First-principles data

Q: What does r²SCAN give for CaCuGa (#62)?
A: The partial DOS of Ca 3d states at EF per eV and Ca atom is 0.34, the partial DOS of Cu 3d states at EF per eV and Cu atom is 0.092, the partial DOS of Ga 4s states at EF per eV and Ga atom is 0.042 and the partial DOS of Ga 4p states at EF per eV and Ga atom is 0.62.

Q: What does HSE give for NiSb2F8·6H2O (#14)?
A: The calculated smallest valence-to-conduction band separation at the same k-point is 6.38 eV and the calculated band gap with SOC is 6.31 eV.

Q: What does r²SCAN give for YO (#166)?
A: The average Y Bader charge is 1.51 e and the average O Bader charge is -1.51 e.

Task: estimate the r²SCAN+rVV10 result for InSn4As5 (#160).
Answer: energy offset between the first and second valence bands 0.19 eV

Task: estimate the r²SCAN result for Ca3Zn2Ge2 (#12).
Answer: partial DOS of Ca 3d states at EF per eV and Ca atom 0.32, partial DOS of Zn 3d states at EF per eV and Zn atom 0.006, partial DOS of Ge 4s states at EF per eV and Ge atom 0.034 and partial DOS of Ge 4p states at EF per eV and Ge atom 0.37

Task: estimate the r²SCAN result for BaIn3Sn (#44).
Answer: single-crystal elastic constant C44 20.9 GPa, single-crystal elastic constant C55 24.8 GPa and single-crystal elastic constant C66 14.4 GPa

Q: What does r²SCAN give for MnAu5Al2 (Pbam)?
A: The magnitude of CQ(Al) is 2.49 MHz and the highest NQR transition frequency for Al is 0.721 MHz.

Q: What does r²SCAN+U give for BaMn2Ti2O7 (#44)?
A: The calculated logarithmic volume derivative of the minimum direct bandgap is 2.39 eV, the logarithmic derivative of the magnetic moment with respect to volume is 0.10 and the bulk modulus B is 94.6 GPa.